Simulation summary

According to DFT-PBEsol, Ta₂NbW₂C₅ (R3̄m) ((0001) biaxial strain, ε = +3%) has a volume of 11.1 Å³/atom.
According to MEAM (force field), 2H-SiC (P6₃mc) has a shear modulus (Hill average) of 145.4 GPa, a Young's modulus (Hill average) of 360.2 GPa, an energy relative to the R-3m structure of -7.28 meV/atom, a Poisson's ratio (Hill average) of 0.238, a Vickers hardness (empirical estimate) of 21.96 GPa and a longitudinal speed of sound in a polycrystal of 11.47 km/s. When SiC (alpha, P63mc) is measured, the Poisson's ratio is 0.142 (ceramic, 298 K, sintered, >98 wt% SiC, bulk density 3.14-3.18 g/cm3). When SiC (phase not stated) is measured, the shear modulus is 169 GPa (296 K, listed among synthetic fibers) and the longitudinal speed of sound is 12200 m/s (ceramic, density 3.1 g/cm3, acoustic microscopy pulse echo). When SiC (α, P63mc) is measured, the Young's modulus is 483 GPa (single crystal, whisker, vendor data) and the Vickers hardness is 2500 kgf/mm² (pressureless-sintered dense commercial ceramic).
According to Buckingham (force field), bronze-phase TiO₂ ((001) biaxial strain, ε = -1.6%) has an energy relative to the unstrained cell of 7.691 meV/atom and a mean in-plane stress, positive in tension of -6.665 GPa.
According to DFT-PBEsol, ZnSe (P6₃mc) (keeping the ZnS lattice) has a mean distance to the nearest neighbour of 2.318 Å and a mean distance from the Se site to its 4 nearest neighbours of 2.319 Å.